First-principles data

[PBEsol] RbAuI₄O₁₂ in C2, #5, molybdenum on the iodine site (site 1 of 2), 1 in every 8 substituted: cell length a = 13.70 angstrom, lattice parameter b = 5.869 angstrom, lattice constant c = 7.840 angstrom, ⟨d⟩ from the doped site to its 3 NNs = 1.761 angstrom, volumetric strain based on volume per atom = 3.572 %
[r²SCAN] TiMo₂S₅Se, 2D form: cell length a = 3.251 angstrom, lattice parameter b = 16.99 angstrom, thickness d from the bottommost to the topmost atom = 3.268 angstrom
[r²SCAN] WAlO4 in C2/m, Be substituting for Al, 1 in 6: cell length a = 9.125 angstrom, lattice parameter b = 5.744 angstrom, lattice constant c = 4.567 angstrom, ⟨d⟩ from the doped site to its 6 NNs = 2.039 angstrom, volumetric strain based on volume per atom = 0.719 %
[r²SCAN] MgCd₂ZnTe₄ in Pmm2, #25, beryllium on the magnesium site, 1 in every 4 substituted: cell length a = 4.499 angstrom, lattice parameter b = 8.999 angstrom, lattice constant c = 6.387 angstrom, ⟨d⟩ from the doped site to its 4 NNs = 2.502 angstrom, volumetric strain based on volume per atom = -2.396 %